Simulation summary

tetragonal WRu3CoSi5 (space group P4mm), substitutional iron impurity at the ruthenium site (next to 1 Co, 4 Ru, 8 Si and 1 W), 1 of 12 replaced; DFT-r2SCAN; length of lattice vector a: 2.901 angstrom; lattice constant c: 14.50 angstrom; mean distance between the dopant and its 14 nearest neighbours: 2.648 angstrom; change in average atomic volume: -0.776 %
orthorhombic CaAuZnGa2 (space group Imm2); MS-B86bl; DOS within ~0.4 eV of EF: 0.365 states/eV per atom
orthorhombic Hf2Ti2Al3 (space group Cmmm), substitutional scandium impurity at the hafnium site, 1 of 8 replaced; r2SCAN+D3(BJ)-ATM; DOS within ~0.4 eV of EF: 0.591 states/eV per atom
TlAu3O6 (space group C2/m), sheet, 2 layers; GW (G0W0 from r2SCAN); calculated minimum direct band gap: 3.403 eV